parallel bilayer GaS sliding from the AbbA BccB to the AbbA CaaC configuration, under a vertical pressure of 4 GPa, sites lettered from the bottom, anions in capitals | rev-vdW-DF2 (remark: not checked against measurements; this method probably binds layers somewhat too strongly) | interlayer sliding barrier 43.55 meV per unit cell | lateral sliding barrier divided by the in-plane cell area 3.879 meV/Å²
a bilayer of GaSe-type GaInTe2 (Te-Ga-In-Te from the bottom) sliding from AbbA BaaB to AbbA CbbC stacking, sites lettered from the bottom, anions in capitals | r2SCAN+rVV10 (remark: not checked against measurements) | interlayer slip barrier out of AbbA CbbC stacking 18.86 meV per unit cell